{"formula": "(100) IrAsTe surface", "sg": "No. 14", "case": "12.4 Å thick film", "xc": "SCAN+rVV10", "calculated min. direct gap [eV]": 0.700}
{"formula": "SrPtO3", "sg": "Cmcm", "case": "(110) surface, 6.1 Å film", "xc": "HSE06", "calculated min. direct gap [eV]": 1.611}